We ran PBEsol on HSE06 geometries on substitutional La on the Zr site neighboring substitutional Cl on the O site in monoclinic zirconia (charge +1, spin 1/2, on the O site with 3 Zr at a mean 2.09 Å, about C1 symmetry, nucleus: Zr with 7 O at 2.06 to 2.26 Å, 2.26 Å from the atom with the most spin) (remark: this charge is never the stable one; the isotropic part lacks core polarization) and found that its axial hyperfine parameter b of ⁹¹Zr (defined by A∥ = a + 2b) is 0.14 MHz.